DFT results

When NiMoH6 [R-3m] is calculated with HSE06, the V/N is 5.6 Å3/atom.
We ran PBEsol on NaIn2Br3 [Immm] and found that its V/N is 31.6 Å3/atom.
We ran r2SCAN on HfZrCN [P4mm] and found that its V/N is 12.3 Å3/atom.
We ran HSE06 on WNi4 [I4/m] and found that its average DOS within approximately ±0.2 eV of the Fermi level is 0.517 states/eV per atom.